Computed values

r2SCAN, of the electrons alone gives MgCN2 (space group R-3m) an optical index n of 1.794 and a birefringence Δn of 0.508.

PBE+U, of the electrons alone predicts that layered LiVO₂ (space group R-3m) has an optical index n of 2.286 and a birefringence Δn of 0.621.

HSE06+D3, of the electrons alone, at long wavelengths predicts that rhombohedral YOF (space group R-3m) has an optical index n of 1.763 and a birefringence Δn of 0.057. In experiments on YOF (orthorhombic), the refractive index is 1.76 (at 589 nm).

r2SCAN+U, of the electrons alone, at long wavelengths gives Cs₄Mo₂O₇(O₂) (space group P1) an optical index n of 1.651 and a birefringence Δn of 0.013.